Computed values

When one impact of a neutral 50 eV Ar atom on surface obtained by adding 13.5 F atoms per nm² to pristine Si(100) with tilted dimers in p(2×2) order (incident along the normal, on a line that passes 1.99 Å from F 0.9 Å above the top and 1.23 Å from F 0.2 Å below the top, slab at 0 K) is calculated with r²SCAN molecular dynamics (remark: one trajectory, not a mean), the final kinetic energy of the remaining atoms after 700 fs is 7.59 eV, the rise in the system's potential energy when the run ends at 700 fs is 13.84 eV and the energy lost to the surrounding solid (modeled as damping) by the end of the simulation at 700 fs is 27.54 eV.

We ran r²SCAN molecular dynamics on one impact of a neutral 35 eV Ar atom on rearranged form of bare β-Si3N4(0001) (incident along the normal, on a line that passes 1.78 Å from N 0.8 Å below the top and 0.46 Å from Si 1.9 Å below the top, slab at 0 K) (remark: one trajectory, not a mean) and found that its final kinetic energy of the remaining atoms after 227 fs is 7.62 eV, its rise in the system's potential energy when the run ends at 227 fs is 6.36 eV and its energy lost to the surrounding solid (modeled as damping) by the end of the simulation at 227 fs is 17.33 eV.